orthorhombic Bi5SnCa2 (space group Cmmm) by r2SCAN+rVV10 -> calculated energy gap including spin-orbit interaction 0.00 eV
orthorhombic PuNpS3 (space group Pnma) by r²SCAN -> calculated energy gap including spin-orbit interaction 0.00 eV
HfNiCuAl (space group P63mc) by r²SCAN -> calculated energy gap including spin-orbit interaction 0.00 eV
monoclinic Ir3Sc5 (space group C2/m) by r²SCAN -> calculated energy gap including spin-orbit interaction 0.00 eV
tetragonal ZnIr5Ru4 (space group P4/mmm) by r²SCAN -> calculated energy gap including spin-orbit interaction 0.00 eV
hexagonal AuCu5 (space group P-62m) by r²SCAN -> calculated energy gap including spin-orbit interaction 0.00 eV
orthorhombic WTa5As2 (space group Immm) by r²SCAN -> calculated energy gap including spin-orbit interaction 0.00 eV
CaPt2B2C (space group I4/mmm) by r²SCAN -> calculated energy gap including spin-orbit interaction 0.00 eV
orthorhombic PtErSi (space group Pnma) by r²SCAN (remark: 4f levels left out) -> calculated energy gap including spin-orbit interaction 0.00 eV
WPd6Ag (space group P4/mmm) by r²SCAN -> calculated energy gap including spin-orbit interaction 0.00 eV
monoclinic AlInAu3Ca (space group C2/c) by r²SCAN -> calculated energy gap including spin-orbit interaction 0.00 eV
orthorhombic Sn3Zn5Sr2 (space group Ibam) by r²SCAN -> calculated energy gap including spin-orbit interaction 0.00 eV
tetragonal GaTa4P (space group P4/mcc) by r²SCAN -> calculated energy gap including spin-orbit interaction 0.00 eV
TlIrOCl4 (space group C2/m) by HSE -> calculated energy gap including spin-orbit interaction 0.00 eV
tetragonal PtSrSb (space group I41md) by r2SCAN+rVV10 -> calculated energy gap including spin-orbit interaction 0.00 eV
Ta2OsB2 (space group P4/mnc) by r²SCAN -> calculated energy gap including spin-orbit interaction 0.00 eV
tetragonal InAu6Sb (space group I4/mmm) by HSE -> calculated energy gap including spin-orbit interaction 0.00 eV
monoclinic NiCoZr4Sb2 (space group Pm) by r²SCAN -> calculated energy gap including spin-orbit interaction 0.00 eV
hexagonal Ta4CaS8 (space group P63/mmc) by HSE -> calculated energy gap including spin-orbit interaction 0.00 eV
Ba8Ir2Au (space group C2/m) by r²SCAN -> calculated energy gap including spin-orbit interaction 0.00 eV
orthorhombic Al3Cu2FeZrHf2 (space group Amm2) by r²SCAN -> calculated energy gap including spin-orbit interaction 0.00 eV
Y3BiP2 (space group P-3m1) by HSE -> calculated energy gap including spin-orbit interaction 0.00 eV
orthorhombic BaTeSe2 (space group C222) by HSE -> calculated energy gap including spin-orbit interaction 0.00 eV
tetragonal Al4ZnPt3Sr2 (space group P-4m2) by r²SCAN -> calculated energy gap including spin-orbit interaction 0.00 eV
SrCa2Ir (space group Pnma) by r²SCAN -> calculated energy gap including spin-orbit interaction 0.00 eV
tetragonal Pd9Fe2Hf (space group P4/mmm) by r²SCAN -> calculated energy gap including spin-orbit interaction 0.00 eV
hexagonal CdAuCe (space group P-62m) by r²SCAN -> calculated energy gap including spin-orbit interaction 0.00 eV
monoclinic ScAgTe3 (space group P21/m) by r2SCAN+rVV10 -> calculated energy gap including spin-orbit interaction 0.00 eV
rhombohedral Sn3InTl3S8 (space group R-3m) by r2SCAN+rVV10 -> calculated energy gap including spin-orbit interaction 0.00 eV
monoclinic OsSr2N2 (space group C2/m) by r²SCAN -> calculated energy gap including spin-orbit interaction 0.00 eV
rhombohedral PdTe (space group R3m) by HSE -> calculated energy gap including spin-orbit interaction 0.00 eV; vs observed: PdTe (NiAs type, P63/mmc): band gap 0 eV (a metal, no gap)
orthorhombic Ir2Y7Se2 (space group Imm2) by r²SCAN -> calculated energy gap including spin-orbit interaction 0.00 eV